First-principles data

PBE+D3 run on trigonal ordered Ge0.25Si0.75O2 in P321 (remark: doubtful: it includes the strain energy of another functional's geometry) finished: ΔE vs. P3 order = -4.097 meV atom⁻¹
MACE-MPA-0 (machine-learned potential) run on SnGeSi2O8 in P321, P321 order with 0% unlike pairs finished: ΔE vs. P3 order = 9.410 meV atom⁻¹